- Ag2BiHg6O12Sb (space group R-3): BLYP (remark: doubtful: it includes the strain energy of another functional's geometry) mixing enthalpy with respect to R-3c AgHg3SbO6 and R-3c AgHg3BiO6 0.240 meV/atom